At the PBEsol ΔSCF on r2SCAN+rVV10 geometries level, an O atom (in C5O5W; bonded to C, and to 3 Ta of the surface; one of 3 alike) of reacted W(CO)6 (split into C5O5W (on Ta) and CO (on Ta)) on clean (110) surface of tantalum (areal coverage of 0.81 per square nanometer) (remark: its lab check passed, but had no case like this; other products may be lower) shows an O 1s core-level binding energy relative to EF (calibrated against one experimental peak) of 532.25 eV. At the DLPNO-CCSD(T)/CBS//B3LYP-D4 plus ωB97M-V/SMD solvation level, the aqueous oxidation of the Si-H bond of Si(SiH3)(NH2)(OH)-H (a cluster model of silicon with nitrogen) by HO2⁻ (3 additional explicit waters, etchant concentration 1 mol L⁻¹, via a stepwise oxidation mechanism, not the lowest route located) (remark: this method missed its lab check; rough, as a constrained structure stands in for a saddle) shows a Gibbs free energy of activation ΔG‡ at 25 °C for the greatest climb from the reactants or any previously reached minimum of 62.5 kJ mol⁻¹.